- WTi3Si2Ge2 (space group Pm): rSCAN mean density of states in a window of roughly ±0.2 eV centred on EF 0.484 states/eV per atom
- AuSbSSe (space group Amm2), at 1 GPa: PBEsol mean density of states in a window of roughly ±0.2 eV centred on EF 0.239 states/eV per atom, mean magnitude of the group velocity on the Fermi surface 8.122 10⁵ m/s